Task: estimate the r2SCAN ΔSCF result for a Zn atom (with a share of the trapped electrons; neighbours O at 1.98, 2.12 and 2.18 Å; nearest metal Zn at 2.47 Å; 3.6 Å from the defect) at interstitial H (charge -1; as a hydroxyl; nearest metals Ga at 2.5 Å, Ga at 2.6 Å, Ga at 2.6 Å, In at 2.7 Å and Ga at 3.4 Å) in amorphous oxide with a metal composition of In:Ga:Zn = 1:2:1 (remark: not checked against measurements; a learned potential made the glass; metals trap two of the electrons, and in HSE06 such forms are almost never as stable as charge +1; includes a lasting rearrangement of the glass; without the cell's charged background, about 0.2 eV higher per unit of positive charge).
Answer: core-level Zn 2p binding-energy shift (relative to its element's mean in the defect-free film) 0.17 eV

Q: What does HSE06 ΔSCF on r2SCAN geometries give for a Zn atom (neighbours O at 1.91, 1.94, 1.99 and 2.02 Å; nearest metal In at 3.08 Å) in amorphous oxide with a metal composition of In:Ga:Zn = 2:2:1 (defect-free, quenched sample 3) (remark: not checked against measurements; a learned potential made the glass)?
A: The core-level Zn 2p binding-energy shift (relative to its element's mean in the defect-free film) is 0.22 eV.

Q: What does r2SCAN ΔSCF give for a metal with a share of the trapped electrons at interstitial H (charge -1; with two electrons trapped on metals) in amorphous oxide with a metal composition of In:Ga:Zn = 2:1:2 (remark: not checked against measurements; a learned potential made the glass; without the cell's charged background, about 0.2 eV higher per unit of positive charge; some sites may ionize in a larger cell; most sites include a lasting rearrangement of the glass; most sites are probably less stable than at charge +1)?
A: The core-level Zn 2p binding-energy shift (relative to its element's mean in the defect-free film, mean over 9 sites where that is Zn) is -0.07 eV, the core-level Zn 2p binding-energy shift (relative to its element's mean in the defect-free film, lowest of 9 sites where that is Zn) is -0.74 eV and the core-level Zn 2p binding-energy shift (relative to its element's mean in the defect-free film, highest of 9 sites where that is Zn) is 0.27 eV.

Task: estimate the HSE06 ΔSCF on r2SCAN geometries result for a Zn atom (neighbours O at 1.98, 1.99 and 2.00 Å; H at 1.71 Å; nearest metal Zn at 3.00 Å; 1.71 Å from the defect) at an O vacancy holding one H (charge -1; as H on metal; the missing O was bonded to 4 Zn; nearest metals Zn at 1.8 Å, Zn at 1.9 Å, Zn at 2.4 Å, Zn at 2.6 Å and Zn at 3.2 Å) in amorphous In-Zn mixed oxide with a molar In-to-Zn ratio of 1:5 (remark: not checked against measurements; a learned potential made the glass; it may ionize in a larger cell; metals trap two of the electrons, and in HSE06 such forms are almost never as stable as charge +1; without the cell's charged background, about 0.2 eV higher per unit of positive charge).
Answer: core-level Zn 2p binding-energy shift (relative to its element's mean in the defect-free film) 0.52 eV

Q: What does HSE06 ΔSCF on r2SCAN geometries give for a Zn atom (with a share of the trapped electrons; neighbours O at 1.93, 1.95 and 2.01 Å; nearest metal Zn at 2.62 Å; 4.1 Å from the defect) at interstitial H (charge -1; as a hydroxyl; nearest metals Zn at 2.5 Å, Ga at 2.6 Å, Zn at 2.6 Å, Ga at 2.8 Å and In at 2.8 Å) in amorphous InGaZnO4 (cooled at 270 K/ps) (remark: not checked against measurements; a learned potential made the glass; it may ionize in a larger cell; metals trap two of the electrons, and in HSE06 such forms are almost never as stable as charge +1; without the cell's charged background, about 0.2 eV higher per unit of positive charge)?
A: The core-level Zn 2p binding-energy shift (relative to its element's mean in the defect-free film) is -0.48 eV.

Q: What does LAK ΔSCF on r2SCAN geometries give for a Zn atom (neighbours O at 1.93, 1.94, 1.98 and 2.06 Å; nearest metal Ga at 3.06 Å; 2.32 Å from the defect) at interstitial H (charge +1; as a hydroxyl; nearest metals Zn at 2.3 Å, Ga at 2.4 Å, Zn at 2.6 Å, Zn at 2.8 Å and Ga at 3.1 Å) in amorphous Ga-Zn mixed oxide with a molar Ga-to-Zn ratio of 2:1 (remark: not checked against measurements; a learned potential made the glass; without the cell's charged background, about 0.2 eV higher per unit of positive charge)?
A: The core-level Zn 2p binding-energy shift (relative to its element's mean in the defect-free film) is 0.30 eV.

Task: estimate the r2SCAN ΔSCF result for a Zn atom (with a share of the trapped electrons; neighbours O at 1.98, 2.02 and 2.09 Å; nearest metal In at 2.64 Å; 2.36 Å from the defect) at interstitial H (charge -1; as a hydroxyl; nearest metals Zn at 2.4 Å, Zn at 2.5 Å, In at 2.5 Å, In at 2.9 Å and In at 3.3 Å) in amorphous oxide with a metal composition of In:Ga:Zn = 5:1:3 (remark: not checked against measurements; a learned potential made the glass; it may ionize in a larger cell; metals trap two of the electrons, and in HSE06 such forms are almost never as stable as charge +1; includes a lasting rearrangement of the glass; without the cell's charged background, about 0.2 eV higher per unit of positive charge).
Answer: core-level Zn 2p binding-energy shift (relative to its element's mean in the defect-free film) -0.04 eV

Task: estimate the HSE06 ΔSCF on r2SCAN geometries result for a Zn atom (neighbours O at 1.87, 1.91, 1.99 and 2.15 Å; nearest metal Ga at 3.10 Å; 1.85 Å from the defect) at an O vacancy (charge +2; the missing O was bonded to 1 In, 1 Ga and 2 Zn; nearest metals Zn at 1.9 Å, Ga at 2.0 Å, In at 2.0 Å, Zn at 2.7 Å and Zn at 3.7 Å) in amorphous oxide with a metal composition of In:Ga:Zn = 2:1:1 (remark: not checked against measurements; a learned potential made the glass; includes a lasting rearrangement of the glass; without the cell's charged background, about 0.2 eV higher per unit of positive charge).
Answer: core-level Zn 2p binding-energy shift (relative to its element's mean in the defect-free film) 0.24 eV

Task: estimate the r2SCAN ΔSCF result for a Zn atom (neighbours O at 1.91, 2.03 and 2.13 Å; H at 1.63 Å; nearest metal Zn at 2.93 Å; 1.63 Å from the defect) at interstitial H (charge -1; as H on metal; nearest metals Zn at 1.6 Å, Zn at 2.0 Å, Zn at 2.5 Å, Zn at 2.7 Å and Zn at 3.1 Å) in amorphous In-Ga-Zn oxide (In:Ga:Zn = 1:1:4) (remark: not checked against measurements; a learned potential made the glass; usually not the lowest form at this charge; without the cell's charged background, about 0.2 eV higher per unit of positive charge).
Answer: core-level Zn 2p binding-energy shift (relative to its element's mean in the defect-free film) 0.05 eV

Task: estimate the r2SCAN ΔSCF result for a Zn atom (with a share of the trapped electrons; neighbours O at 1.95, 2.08 and 2.08 Å; nearest metal Ga at 2.38 Å; 2.48 Å from the defect) at interstitial H (charge -1; as a hydroxyl; nearest metals Zn at 2.4 Å, Zn at 2.5 Å, Ga at 2.5 Å, Zn at 2.8 Å and In at 3.1 Å) in amorphous oxide with a metal composition of In:Ga:Zn = 1:3:2 (remark: not checked against measurements; a learned potential made the glass; metals trap two of the electrons, and in HSE06 such forms are almost never as stable as charge +1; includes a lasting rearrangement of the glass; without the cell's charged background, about 0.2 eV higher per unit of positive charge).
Answer: core-level Zn 2p binding-energy shift (relative to its element's mean in the defect-free film) 0.16 eV

Task: estimate the r2SCAN ΔSCF result for a Zn atom (neighbours O at 1.85, 1.89 and 1.94 Å; nearest metal Zn at 2.93 Å; 2.16 Å from the defect) at an O vacancy (charge +2; the missing O was bonded to 1 In and 3 Zn; nearest metals Zn at 2.0 Å, Zn at 2.2 Å, Zn at 2.5 Å, In at 2.6 Å and Zn at 3.4 Å) in amorphous In-Zn mixed oxide with a molar In-to-Zn ratio of 1:1 (remark: not checked against measurements; a learned potential made the glass; without the cell's charged background, about 0.2 eV higher per unit of positive charge).
Answer: core-level Zn 2p binding-energy shift (relative to its element's mean in the defect-free film) 0.91 eV

Q: What does LAK ΔSCF on r2SCAN geometries give for a Zn atom (neighbours O at 1.87, 1.96, 1.99 and 2.13 Å; nearest metal Zn at 3.12 Å) in amorphous oxide with a metal composition of In:Ga:Zn = 4:2:3 (defect-free, quenched sample 6) (remark: not checked against measurements; a learned potential made the glass)?
A: The core-level Zn 2p binding-energy shift (relative to its element's mean in the defect-free film) is 0.25 eV.

Q: What does LAK ΔSCF on r2SCAN geometries give for a Zn atom (neighbours O at 1.85, 1.88 and 1.95 Å; nearest metal Zn at 2.90 Å; 2.43 Å from the defect) at an O vacancy (charge +2; the missing O was bonded to 2 In and 2 Zn; nearest metals In at 2.2 Å, Zn at 2.3 Å, Zn at 2.4 Å, In at 2.6 Å and Zn at 3.4 Å) in amorphous In-Zn mixed oxide with a molar In-to-Zn ratio of 1:2 (remark: not checked against measurements; a learned potential made the glass; includes a lasting rearrangement of the glass; without the cell's charged background, about 0.2 eV higher per unit of positive charge)?
A: The core-level Zn 2p binding-energy shift (relative to its element's mean in the defect-free film) is 1.09 eV.

Task: estimate the LAK ΔSCF on r2SCAN geometries result for a Zn atom (with a share of the trapped electrons; neighbours O at 1.91, 2.05 and 2.37 Å; nearest metal Zn at 2.50 Å; 2.4 Å from the defect) at interstitial H (charge -1; as a hydroxyl; nearest metals Zn at 2.3 Å, Zn at 2.4 Å, Ga at 2.5 Å, Zn at 2.5 Å and Zn at 2.6 Å) in amorphous Ga-Zn oxide (Ga:Zn = 1:5) (remark: not checked against measurements; a learned potential made the glass; it may ionize in a larger cell; metals trap two of the electrons, and in HSE06 such forms are almost never as stable as charge +1; includes a lasting rearrangement of the glass; without the cell's charged background, about 0.2 eV higher per unit of positive charge).
Answer: core-level Zn 2p binding-energy shift (relative to its element's mean in the defect-free film) -0.20 eV

Task: estimate the LAK ΔSCF on r2SCAN geometries result for a Zn atom (with a share of the trapped electrons; neighbours O at 1.95, 1.96 and 2.37 Å; nearest metal Zn at 2.58 Å; 3.72 Å from the defect) at an O vacancy holding one H (charge -1; as H on metal; the missing O was bonded to 2 Ga and 2 Zn; nearest metals Ga at 1.8 Å, Ga at 2.2 Å, Zn at 2.4 Å, Zn at 2.6 Å and Zn at 2.9 Å) in amorphous oxide with a metal composition of In:Ga:Zn = 1:3:6 (remark: not checked against measurements; a learned potential made the glass; metals trap two of the electrons, and in HSE06 such forms are almost never as stable as charge +1; without the cell's charged background, about 0.2 eV higher per unit of positive charge).
Answer: core-level Zn 2p binding-energy shift (relative to its element's mean in the defect-free film) 0.03 eV

Task: estimate the HSE06 ΔSCF on r2SCAN geometries result for a Zn atom (with a share of the trapped electrons; neighbours O at 1.99, 2.04 and 2.06 Å; nearest metal Ga at 2.57 Å; 1.63 Å from the defect) at an O vacancy (charge 0; the missing O was bonded to 1 Ga and 2 Zn; nearest metals Ga at 1.5 Å, Zn at 1.6 Å, Zn at 2.0 Å, Ga at 3.1 Å and Zn at 3.6 Å) in amorphous Ga-Zn mixed oxide with a molar Ga-to-Zn ratio of 1:2 (remark: not checked against measurements; a learned potential made the glass).
Answer: core-level Zn 2p binding-energy shift (relative to its element's mean in the defect-free film) -0.02 eV